First-principles data

a free-standing (111) film of 6 cation layers cut from polar orthorhombic (Pca21) ZrO2, polar axis c, 1×2 cell, with 2 × (OH⁻ added on the positive face and H⁺ added on the negative face), doped with 2 Al for Zr and 1 O vacancy per 92 Å² cell, dopants in the outermost cation layer at the polarization's positive face / r2SCAN on r2SCAN+rVV10 geometries (remark: not checked against measurements; includes a lasting rearrangement of the host; sensitive to the arrangement of H) / change on doping in the vacuum-level step (polarization's positive face minus polarization's negative face) 0.07 eV
metal-ferroelectric-metal stack of (001)-oriented Pca2_1 HfO2 and Si-terminated WSi2(001) at zero bias, 8 cation planes thick, tetragonal WSi2 strained to fit the film, abrupt single-domain model, polarization counted from cubic fluorite, polarized from bottom to top, with one O moved from the film's outermost layer into the electrode at the bottom interface, one per 52 Å², neutral cell, planes counted from the interface that the polarization points away from / r2SCAN+rVV10 (remark: not checked against measurements) / defect-induced band shift relative to the Fermi level in cation plane 7 -0.04 eV / defect-induced band shift relative to the Fermi level in cation plane 8 -0.02 eV
the reaction SiHCl3* → SiCl3* + H* on Ni-terminated δ-Ni2Si(100) (axes b < a < c) precovered with 13.4 Si per nm², 1.05 nm² cell / RPBE//rev-vdW-DF2 (remark: the surface itself rearranges; it binds differently on the clean surface) / energy of the transition state less that on the clean surface, both relative to the gas 1.41 eV
a 4-atom Fe cluster on Pt(111), lowest form found, unreacted with the surface / RPBE (remark: the same calculation in r2SCAN+rVV10 missed its lab check) / binding energy per atom against isolated adatoms (positive if bound) -0.02 eV / energy to detach one atom as an isolated adatom 0.04 eV / energy per atom relative to the bulk metal 0.39 eV / binding energy per atom against free atoms (positive if bound) 3.88 eV / energy to split into adsorbed clusters of 2 and 2 atoms 0.24 eV
β-Si3N4(10-10) covered with NH2 (4.5 nm⁻²) and NH (4.5 nm⁻²), band of the Si-N stretch of NH bonded to Hf and Si (mixed with the Si-N stretch of NH2 bonded to Si; one mode per cell) at the reacting site after the step N-H* + HfCl4 → N-HfCl3* + HCl, cell area 1.3 nm² / PBEsol (remark: such values missed their lab check in r2SCAN+rVV10; the product may have lower forms) / harmonic wavenumber 868 cm-1
Sr and Hf co-doped wurtzite GaN (25% and 25% of cation sites, respectively), unstressed, one Ga24Sr12Hf12N48 SQS, +P to −P along the lowest unconstrained path located, 48 f.u. switched / r2SCAN+rVV10 (remark: the saddle is unconfirmed) / volume per cation site (at the transition state) 28.43 Å³ / c/a ratio (at the transition state) 1.528 / theoretical band gap (at the transition state) 1.36 eV
a shorted capacitor of wurtzite Al0.67Sc0.33N (0001) between Ti-ended TiN(111) electrodes, 8 cation planes thick, ordered alloy with zigzag chains of the rarer cation, rock-salt TiN strained to fit the film, abrupt single-domain model, with 1 N removed and 1 O added for each outermost cation at its top interface, polarized away from the top interface, at the interface that the polarization points toward / r2SCAN+rVV10 (remark: not checked against measurements; the electrode is strained by up to 5.6%) / distance from the film's outermost cations to the electrode's first plane 2.61 Å / buckling of the electrode's first plane 0.22 Å / Bader charge of the nearer half of the electrode -0.07 e/nm² / mean Bader charge of the film's outermost N -2.23 e / greatest height of the film's N beyond its outermost cations -0.51 Å
reaction HCl* → Cl* + H* on Si-terminated IrSi(011) (axes b < a < c) precovered with 5.1 OH per nm², surface cell area 1.57 nm² / harmonic transition-state theory on rev-vdW-DF2 (remark: this method missed its lab check on clean surfaces' barriers) / log10 of the forward rate constant in s⁻¹ (200 °C) 11.6 / log10 of the forward rate constant in s⁻¹ (300 °C) 11.7 / log10 of the forward rate constant in s⁻¹ (400 °C) 11.8 / log10 of the backward rate constant in s⁻¹ (300 °C, per site at unit coverages) 6.4